DFT results

HISS gives C interstitial near the polar-face interfaces of SiO₂ on 4H-SiC, model 3 (0.6 Å deep in amorphous SiO₂ (interface 2, C-face 4H-SiC(000-1)/SiO₂), Q = +2: 1 C, 1 O, Q = -2: 1 C, 1 H, 1 O, 1 Si) (remark: one site in one model; shallow levels aren't counted; includes a wider rearrangement of the stack; the defect moves or rebonds away from this site) a thermodynamically stable charge state with E_F at the 4H-SiC valence band maximum of 2 e and a stable charge state for E_F at the 4H-SiC conduction band minimum of -2 e.